Simulation summary

Q: What does RPBE//r²SCAN+rVV10 give for the etch step (*Si)2(*SiH)SiF + HF(g) + H2O(g) → (*Si)(*SiH)SiF2 + *SiH + H2O(g) (HF breaking the Si-Si back bond, with H2O as the proton's relay) on Si(100)-(2×1):H with one H on each dimer atom (in-plane supercell area: 1.18 nm2) (remark: r2SCAN+rVV10 missed its lab check on barriers; a higher saddle may lie on the way; the saddle covers only a later part of the step; the saddle covers only part of the step)?
A: The reverse barrier (from the adsorbed products) is 1.53 eV.

Q: What does scalar-relativistic r²SCAN give for an isolated neutral Co–Br atom pair (lowest electronic state found, interaction energy divided by the bare nuclear Coulomb repulsion) (remark: not checked against measurements; r2SCAN's free Co atom has a configuration that isn't the lowest in CCSD(T))?
A: The screening function (1.5 Å apart) is 0.000765, the screening function (1.6 Å apart) is 0.000323, the screening function (1.8 Å apart) is -0.000217 and the screening function (2 Å apart) is -0.000471.

Q: What does ωB97M-V//ωB97X-D3(BJ) give for the gas-phase fragmentation of precursor ion CF3CF2CH3⁺ to product ion C2F5⁺ and neutral CH3 (parent molecule: 1,1,1,2,2-pentafluoropropane) (remark: not checked against measurements)?
A: The dissociation energy at 0 K is 2.01 eV.

Q: What does HISS give for substitutional Cl at the O site in a-InGaZnO with In:Ga:Zn = 1:1:4 (mean value over the sites) (remark: a learned potential made the glass; not checked against measurements; some of its traps are shallow in r2SCAN, and may ionise in a larger cell)?
A: The transition level below conduction band (+1/-1) is -0.41 eV.

Q: What does r²SCAN+rVV10//rev-vdW-DF2 give for the decomposition of surface-bound AlHF to surface-bound AlH and fluorine adatom on Ru(0001) (remark: this method puts whole depositions too far uphill)?
A: The reaction energy (each species adsorbed separately) is 1.77 eV.

Task: estimate the r²SCAN+rVV10 result for HfCl4 adsorbed on a full inhibitor layer of acetylacetone (enol) (bound by Hacac + OH* → C5H7O2* + H2O; 3.3 per nm²) on a-HfO2 slab with 6.7 surface OH per nm² (1.19 nm² periodic slab model) (remark: one patch of a glass that a learned potential made; the adsorbed precursor has a lower state, perhaps behind a barrier).
Answer: shortest distance from the molecule's Cl to the surface's H 2.27 Å, shortest distance from the molecule's Hf to an inhibitor's C 2.65 Å, height of the precursor's Hf above the undisturbed layer's top heavy atom 1.1 Å and net Bader charge of the adsorbed molecule -0.09 e

Task: estimate the CCSD(T)//ωB97X-D3(BJ) result for the gas-phase dissociative ionization e⁻ + SiCl2(OSiH3) → SiCl2 + SiH3O⁺ (rearranged) + 2 e⁻ (remark: not checked against measurements).
Answer: thermochemical threshold energy at 0 K 9.99 eV

Task: estimate the r²SCAN result for Si_Zn with added H near the a-HfO2/a-InGaZn4O7 interface (2.3 Å into the a-InGaZn4O7 from interface 1) (remark: one site in one model; not checked against measurements).
Answer: binding energy (positive if bound) relative to a free H atom (Fermi level at the VBM of amorphous InGaZn4O7) 4.04 eV, binding energy (positive if bound) relative to a free H atom (Fermi level at mid-gap of amorphous InGaZn4O7) 3.38 eV and binding energy (positive if bound) relative to a free H atom (Fermi level at the CBM of amorphous InGaZn4O7) 2.72 eV

Q: What does RPBE//rev-vdW-DF2 give for CH3CC(ads) on (Al,Ni)-terminated NiAl(110) with preadsorbed Al (12.8 nm⁻²) (periodic surface cell of 0.94 square nanometres) (remark: the same calculation in rev-vdW-DF2 missed its lab check on clean surfaces)?
A: The formation energy (against CH4(g) and H2(g)) is 4.84 eV and the change in adsorption energy from the clean surface (positive if weaker) is 0.32 eV.

Q: What does ωB97X-D3(BJ) give for the product complex of the gas-phase ligand exchange Pt(MeCp)(CH3)3 + AlH(CH3)2 → PtH(MeCp)(CH3)2 + Al(CH3)3 (2S+1 = 1)?
A: The entropy at 298 K and 1 bar relative to the separated reactants is -192.1 J/(mol K), the Pt-Al distance (additional bond between the two reactants) is 2.92 Å, the Pt-Al Mayer bond order (additional bond between the two reactants) is 0.19 and the total Hirshfeld charge on the first reactant's atoms is 0.09 e.

Task: estimate the dielectric-dependent range-separated hybrid r²SCAN result for the in-layer Sn interstitial defect in free-standing ML 1T-SnS2 (remark: the same atoms are lower as another defect; such values missed their lab check).
Answer: transition level above valence band (0/-1) 3.22 eV, transition level below conduction band (0/-1) 0.37 eV, transition level relative to the vacuum level (0/-1) -4.81 eV, transition level above valence band (-1/-2) 3.58 eV, transition level below conduction band (-1/-2) 0.00 eV and transition level relative to the vacuum level (-1/-2) -4.44 eV

Task: estimate the PBEsol ΔSCF on HSE06 geometries result for an O atom (bonded to 2 Si at 1.60 to 1.66 Å with an angle of 165°; 1.3 Å into the amorphous SiO2 from the Si/SiO2 interface at the channel's lower face) in a stack of aluminum-doped HfO2/SiO2 on (001) silicon (remark: atoms' shifts narrowly missed their lab check; one small model of the interface).
Answer: core-level O 1s binding-energy shift (relative to the mean line inside the amorphous SiO2 on the channel's upper face) 0.12 eV, initial-state part of the O 1s shift (relative to the mean line inside the amorphous SiO2 on the channel's upper face) 0.67 eV and final-state (screening) part of the O 1s shift (relative to the mean line inside the amorphous SiO2 on the channel's upper face) -0.55 eV

Q: What does HSE06-D3//r²SCAN+rVV10 give for ClF3 on the clean rutile TiO2(110) surface (not dissociated, surface concentration 0.87E14 cm-2) (remark: not checked against measurements; depends on the slab's thickness; at best metastable, as a reacted form is lower in r2SCAN+rVV10)?
A: The adsorption energy (negative if bound) is -0.71 eV.

Task: estimate the LAK ΔSCF on r²SCAN geometries result for an O atom (neighbours Ga at 2.03 Å (which has 5 O), In at 2.03 Å (4 O), In at 2.27 Å (5 O), In at 2.28 Å (5 O); 2.56 Å from the defect) at an O vacancy holding one H (charge +1; as H on metal; the missing O was bonded to 4 In; nearest metals In at 2.0 Å, In at 2.3 Å, In at 2.5 Å, In at 2.7 Å and In at 3.6 Å) in amorphous In-Ga-Zn oxide (In:Ga:Zn = 2:1:1) (remark: not checked against measurements; a learned potential made the glass; without the cell's charged background, about 0.2 eV higher per unit of positive charge).
Answer: core-level O 1s binding-energy shift (relative to its element's mean in the defect-free film) 0.54 eV

Task: estimate the scalar-relativistic r²SCAN result for an isolated neutral Zn–Ru atom pair (lowest electronic state found, interaction energy divided by the bare nuclear Coulomb repulsion) (remark: not checked against measurements).
Answer: screening function (2.2 Å apart) -5.53e-05 and screening function (2.4 Å apart) -9.56e-05

Q: What does LDA give for perovskite SrTiO3 with 2 La for Sr and 1 Sr vacancy in 4 formula units (lowest arrangement found, stress-free, space group Amm2, pseudocubic axes a ≤ b ≤ c, single domain at 0 K and fixed strain) (remark: the same calculation in r2SCAN+rVV10 missed its lab check; the cell is polar, so this may be a frozen ferroelectric's response; omits the quantum motion that keeps real SrTiO3 non-polar)?
A: The permittivity between fields of ±1 MV/cm (along a) is 154, the polarization induced by 1 MV/cm (along a) is 13.58 μC/cm² and the energy density stored at 1 MV/cm (along a) is 5.90 J/cm³.

Q: What does LDA give for ZrO2:Sn (Pca2₁, Sn on 3.12% of cation sites) (0 GPa, one Zr31SnO64 quasirandom supercell, lowest of the unconstrained ferroelectric switching paths found, 32 formula units) (remark: not checked against measurements)?
A: The switching barrier is 35.9 meV per formula unit.

Q: What does binary-encounter-Bethe (BEB) theory on Hartree-Fock orbitals with an ωB97M-V threshold give for gaseous Nb(OH) (name: hydroxoniobium) (remark: not checked against measurements; Hartree-Fock's electronic state may differ from DFT's)?
A: The peak total electron-impact ionization cross section is 7.82 Å² and the electron energy at the peak of the ionization cross section is 64 eV.

Task: estimate the ωB97M-V//ωB97X-D3(BJ) result for the gas-phase dissociation SiEtCl⁺ → SiCl + C2H5⁺ (remark: not checked against measurements).
Answer: dissociation energy at 0 K 2.63 eV

Q: What does GGA-PBEsol give for migration of the Ru_W–Vac_W pair in W (path: the lowest for long-range travel) (remark: this method missed its lab check)?
A: The lowest principal value of the saddle's elastic dipole less the ground state's orientation average (positive if it expands the crystal) is -4.8 eV, the middle principal value of the saddle's elastic dipole less the ground state's orientation average (positive if it expands the crystal) is 3.3 eV and the highest principal value of the saddle's elastic dipole less the ground state's orientation average (positive if it expands the crystal) is 3.3 eV.

Task: estimate the r²SCAN+rVV10//rev-vdW-DF2 result for trigonal CoBr2 [P-3m1] (remark: not checked against measurements; open d shells are described poorly without a U).
Answer: harmonic enthalpy of formation at 298 K (from solid Co and Br2 gas at 1 bar) -0.854 eV/atom

Task: estimate the B2GP-PLYP-D3(BJ)//ωB97X-D3(BJ) result for the gas-phase dissociative ionization e⁻ + AlMe2 → AlMe + CH3⁺ + 2 e⁻ (remark: not checked against measurements).
Answer: thermochemical threshold energy at 0 K 11.63 eV

Q: What does r²SCAN+rVV10 give for one Ne atom in SiO2 (amorphous, ordinary density, from bond switching) (at the bottleneck of one simulation cell, within a ring of 7 Si and 7 O, centered 2.23 Å from the nearest atom of the unperturbed glass, shortest contact Ne···O 2.44 Å) (remark: the glass is a bond-switching model)?
A: The length of the hop over the barrier is 4.8 Å, the largest net move of an atom of the glass in the hop over the barrier is 0.0 Å, the barrier of that single hop from its shallower side (at coarser settings) is 0.40 eV and the barrier of that single hop from its deeper side (at coarser settings) is 0.41 eV.

Q: What does r²SCAN give for Ge on Si's site in MoSi2 [I4/mmm]?
A: The Bader charge of Ge is -0.20 e, the magnetic moment of Ge is 0.0 μB, the relaxation volume is 2.5 Å³, the shortest Ge-Si distance is 2.61 Å and the shortest Ge-Mo distance is 2.63 Å.

Task: estimate the optB88-vdW//rev-vdW-DF2 result for the reaction SiH2Cl* → SiH2* + Cl* on Si-terminated C49-TiSi2(021) (axes a < c < b) (remark: not checked against measurements).
Answer: reaction energy (each species adsorbed separately) -0.24 eV

Task: estimate the rev-vdW-DF2 result for BuOH adsorbed on bare β-Mo2N(001) (not dissociated, surface concentration 0.69E14 cm-2) (remark: the same calculation in r2SCAN+rVV10 missed its lab check; the surface is metastable, as it has a lower form).
Answer: adsorption energy (negative if bound) -1.21 eV

Q: What does optB88-vdW//r²SCAN+rVV10 give for the reaction O-H* + MoO2Br2 → O-MoOBr2(OH)* on a-Ta2O5 slab with 4.7 surface OH per nm² (1.27 nm² periodic slab model) (remark: r2SCAN+rVV10 missed its lab check on barriers; a higher saddle may lie on the way; one patch of a glass that a learned potential made; other bonds change too; the slab has a lower form)?
A: The transition-state energy (relative to the separated reactants) is -1.30 eV.

Task: estimate the scalar-relativistic r²SCAN result for an isolated pair of neutral Sn and La atoms (lowest electronic state found, spin-unrestricted).
Answer: expectation value of S² (0.35 Å apart) 0.75, expectation value of S² (0.4 Å apart) 0.75, expectation value of S² (0.45 Å apart) 0.75, expectation value of S² (0.5 Å apart) 0.75, expectation value of S² (0.6 Å apart) 1.60 and expectation value of S² (0.7 Å apart) 1.22

Task: estimate the LDA on r²SCAN geometries result for shear displacement of 1/6[11-2] across the (111) slip plane in cubic Pt [Fm-3m] (biaxially compressed by 2% in the plane) (remark: not checked against measurements).
Answer: fault energy after the whole slip (relaxed only along the normal) 249 mJ/m²

Task: estimate the transition-state theory on optB88-vdW//r²SCAN+rVV10 result for the reaction [C5H14NSi]* + CoCp2 → C5H5* + [C5H14NSi]Co(C5H5)* (CoCp2 = bis(cyclopentadienyl)cobalt) at a full inhibitor layer of (dimethylamino)trimethylsilane (bound by SiMe3(NMe2) → SiC5H14N* + ½ H2; 2.0 per nm²), less one molecule per cell, on clean (0001) facet of Co (cell footprint 1.47 nm², gas pressure set to 10 Pa) (remark: not checked against measurements; from a constrained structure, not a true saddle; the final products' energy is unknown; with estimated vibrations).
Answer: log10 of the net rate per site in s⁻¹, ignoring competing reactions (150 °C) -22.9, log10 of the net rate per site in s⁻¹, ignoring competing reactions (250 °C) -16.9 and log10 of the net rate per site in s⁻¹, ignoring competing reactions (350 °C) -14.2

Q: What does B2GP-PLYP-D3(BJ)//ωB97X-D3(BJ) give for gaseous AlHFCl (name: chlorofluorohydridoaluminium) (remark: not checked against measurements)?
A: The adiabatic electron affinity is 0.69 eV and the anion vertical detachment energy is 1.78 eV.

Task: estimate the LDA on r²SCAN+rVV10 geometries result for an Y_Hf + V_O complex at the (110)-plane 180° domain wall in Pca2₁ orthorhombic Hf0.5Zr0.5O2 (with the tetragonal pattern reversed and the polar layers in register, cations ordered in planes that alternate along c, charge +1, defect at (0, 0, 0) and (0.25, -0.25, -0.25) of the non-polar parent's cell, 3-fold O site, one defect per 74 Å² of wall, wall moving with oxygen crossing the cation plane) (remark: not checked against measurements; the defect changes its form as the wall passes; a layer can be half reversed, so the wall's places are only nominal; the wall slides freely from some places; depends on the cell's width; uncorrected for its images' field, which can attract the wall).
Answer: highest overall climb for the wall to pass the defect (easier direction) 1.072 eV and highest overall climb for the wall to pass the defect (harder direction) 1.304 eV